crystal; space group; theory; remark; excess enthalpy over a mechanical mixture of Cm SnGe2Si5 and Cm SnC2Si5 [meV atom⁻¹]
CGeSi5Sn; Cm; DFT-LDA; doubtful: the cell and its end members may not have kept one structure; 131.7